First-principles data

CdI2-type SiS2 [P-3m1], +0.5% uniaxial strain along [11-20]; HSE06+BSE; binding energy of the lowest direct exciton: 0.344 eV